Compound, Symmetry, Functional, Result
La2RuAuIn, P21/m, r²SCAN, imaginary part of the interband dielectric function at 0.5 eV 60; imaginary part of the interband dielectric function at 0.75 eV 46; imaginary part of the interband dielectric function at 1 eV 37; imaginary part of the interband dielectric function at 1.25 eV 30; imaginary part of the interband dielectric function at 1.5 eV 30; imaginary part of the interband dielectric function at 2 eV 22
CoNi2Pt, I4/mmm, r²SCAN, imaginary part of the interband dielectric function at 3 eV 12; imaginary part of the interband dielectric function at 5 eV 5.2
V2Ir2Pd, "P4/mbm, No. 127", r²SCAN, imaginary part of the interband dielectric function at 3 eV 28; imaginary part of the interband dielectric function at 5 eV 10
Y2Fe3Co, "R-3m, No. 166", r²SCAN, imaginary part of the interband dielectric function at 3 eV 13; imaginary part of the interband dielectric function at 5 eV 6.3